Calculated properties

An O atom (bonded to 1 In, 1 Ga and 2 Zn at 1.90 to 2.13 Å) in amorphous InGaZnO4 of low density (5.24 g/cm³) (defect-free, quenched sample 4) was studied in LAK on r2SCAN geometries (remark: such values missed their lab check; a learned potential made the glass), where its ¹⁷O QCC (C_Q) equals 1.49 MHz.